- SiSn (Pmma), +3.6% biaxial strain in the (001) plane: HSE calculated E_g (direct) 0.186 eV, strain-induced change in total energy 23.93 meV per atom, ⟨σ_∥⟩ (tension positive) 3.742 GPa
- calcium tungsten oxide CaWO4 (P2/c): HSE calculated E_g (direct) 5.134 eV
- Ga2Al4P3As3 (Pmm2): HSE calculated E_g (direct) 2.092 eV
- ordered In2Si0.5Ge1.5O7 (R-3m): DD-r²SCANH+SOC calculated E_g (direct) 4.201 eV
- chalcopyrite CuAlSe2, +0.75% uniaxial deformation along [110]: HSE calculated E_g (direct) 2.261 eV, strain-induced change in total energy 0.305 meV per atom, stress along the uniaxial loading direction (positive for tension) 0.588 GPa [experiment: unstrained CuAlSe2 (I-42d): band gap 2.72 eV (298 K, direct)]
- Fr6H2BrCl3 (Cm), -3% biaxial strain in the (100) plane: HISS calculated E_g (direct) 4.019 eV, strain-induced change in total energy 3.877 meV per atom, ⟨σ_∥⟩ (tension positive) -0.497 GPa
- magnesium molybdenum nitride MgMoN2 (P6_3mc): HSE calculated E_g (direct) 2.097 eV, hole effective mass (harmonic mean over directions) 0.643 m0
- cristobalite-type GeO2 (P4_12_12), +1.5% uniaxial deformation along [100]: r²SCAN calculated E_g (direct) 4.189 eV [experiment: unstrained GeO2 (rutile, P42/mnm): band gap 4.68 eV]
- rutile SnO2: LAK calculated E_g (direct) 1.928 eV [experiment: band gap 3.6 eV (n-type)]
- CsAgMgTe2 (I-4m2), +3% uniaxial strain along [100], other dimensions held: B3LYP calculated E_g (direct) 2.775 eV
- Ba2LaTaO6 (R-3), -2% biaxial strain in the (0001) plane: HSEsol calculated E_g (direct) 5.185 eV
- Pb3SnSeTe3 (P4/mmm), +2% biaxial strain in the (001) plane: HSE calculated E_g (direct) 0.309 eV